V3Si2C2N3 [R3m] by SevenNet-l3i5 (machine-learned potential) (remark: without LO-TO splitting) → highest-frequency Γ mode without LO–TO splitting 788 cm-1
CuAuSe [Cmcm] by PBEsol (remark: without LO-TO splitting) → highest-frequency Γ mode without LO–TO splitting 235 cm-1
Cu₃Mo₂ [P4/nmm] by PET-OMat-S (machine-learned potential) (remark: without LO-TO splitting) → highest-frequency Γ mode without LO–TO splitting 250 cm-1
matlockite-type BaFCl [P4/nmm] by PBEsol (remark: without LO-TO splitting) → highest-frequency Γ mode without LO–TO splitting 284 cm-1
PbSn₄Se₅ [I4/m] by PET-OMat-S (machine-learned potential) (remark: without LO-TO splitting) → highest-frequency Γ mode without LO–TO splitting 124 cm-1
SnCdK₂Br₆ [R3] by PBEsol (remark: without LO-TO splitting) → highest-frequency Γ mode without LO–TO splitting 157 cm-1
AlGa₅Sb₄As₂ [Cm] by PET-OMat-S (machine-learned potential) (remark: without LO-TO splitting) → highest-frequency Γ mode without LO–TO splitting 332 cm-1
Na2InAlSe4 [I-4] by AM05 (remark: without LO-TO splitting) → highest-frequency Γ mode without LO–TO splitting 365 cm-1
Ni₅Pt₄ [I4/m] by EAM (force field) (remark: without LO-TO splitting) → highest-frequency Γ mode without LO–TO splitting 254 cm-1
C₆H₁₀O₃ [P3₂], at 6 GPa by rVV10 (remark: without LO-TO splitting) → highest-frequency Γ mode without LO–TO splitting 3250 cm-1
Hf₃SiO [Cmcm] by SevenNet-0 (machine-learned potential) (remark: without LO-TO splitting) → highest-frequency Γ mode without LO–TO splitting 406 cm-1
Sn₄NO [I4₁md] by PBEsol (remark: without LO-TO splitting) → highest-frequency Γ mode without LO–TO splitting 389 cm-1
FeRuP₄ [P2/m] by MACE-MPA-0 (machine-learned potential) (remark: without LO-TO splitting) → highest-frequency Γ mode without LO–TO splitting 424 cm-1
W₅Nb₃ [Im3̄m] by PBEsol (remark: without LO-TO splitting) → highest-frequency Γ mode without LO–TO splitting 266 cm-1
Ti4Pd3Au [Pm] by MACE-MPA-0 (machine-learned potential) (remark: without LO-TO splitting) → highest-frequency Γ mode without LO–TO splitting 211 cm-1
Zn₂Au₂Pd [R3̄m] by PET-OMat-S (machine-learned potential) (remark: without LO-TO splitting) → highest-frequency Γ mode without LO–TO splitting 173 cm-1
Hg₃CuMg₂O₆ [C2/m] by MACE-MPA-0 (machine-learned potential) (remark: without LO-TO splitting) → highest-frequency Γ mode without LO–TO splitting 605 cm-1
Ga₂NiCo₂AuFe₂ [P4̄m2] by PBEsol (remark: without LO-TO splitting) → highest-frequency Γ mode without LO–TO splitting 268 cm-1
Li2RhGa [F-43m], -2.4% biaxial strain in the (001) plane by PBEsol (remark: without LO-TO splitting) → highest-frequency Γ mode without LO–TO splitting 452 cm-1
IrCaSr₂Se₆ [P2₁/c] by PBEsol (remark: without LO-TO splitting) → highest-frequency Γ mode without LO–TO splitting 255 cm-1
Mg₆GeO₈ [Fm3̄m] by PBEsol (remark: without LO-TO splitting) → highest-frequency Γ mode without LO–TO splitting 602 cm-1
In₇As₅Sb₂ [R3m] by PET-OMAD-S+D3(BJ) (machine-learned potential) (remark: without LO-TO splitting) → highest-frequency Γ mode without LO–TO splitting 226 cm-1
PtTaGe [P2₁/m] by PBEsol (remark: without LO-TO splitting) → highest-frequency Γ mode without LO–TO splitting 246 cm-1
C₂₀H₁₀N₂ [P1̄], at 6 GPa by PET-OMAD-S+D3(BJ) (machine-learned potential) (remark: without LO-TO splitting) → highest-frequency Γ mode without LO–TO splitting 3166 cm-1